Computed values

We ran rev-vdW-DF2 on Ru(acac)2(CO)2 adsorbed on Ru/Si-terminated CsCl-type RuSi(110) (acac: acetylacetonate) and found that its shortest Ru_ads–Ru_surf distance is 3.04 angstrom and its d_min(O–Si), adsorbate O to surface Si is 1.76 angstrom.

When (benzene)(1,3-cyclohexadiene)ruthenium adsorbed on Ru(0001), with a quarter layer of O in hcp hollows (2×2) (coverage 0.99 per nm², intact) is calculated with rev-vdW-DF2 (remark: partly dissociated, with a bond stretched by over 18%; at best metastable, as a reacted form is lower in r2SCAN+rVV10), the d(Ru_ads–Ru_surf), shortest is 2.58 angstrom.

When Ru(Me-amd)2(CO)2 adsorbed on Al-terminated RuAl(100) precovered with 22.3 Ru per nm² (1.61 nm² cell, Me-amd: N,N'-dimethylacetamidinate) is calculated with rev-vdW-DF2 (remark: an adsorbed state may be short-lived; the search may have missed a lower arrangement of the layer), the shortest Ru_ads–Ru_surf distance is 2.81 angstrom, the d_min(N–Ru), adsorbate N to surface Ru is 2.03 angstrom, the d_min(C–Ru), adsorbate C to surface Ru is 2.00 angstrom, the longest ruthenium-nitrogen bond length in the adsorbate is 2.24 angstrom, the longest carbon-nitrogen bond length in the adsorbate is 1.49 angstrom and the longest ruthenium-carbon bond length in the adsorbate is 2.29 angstrom.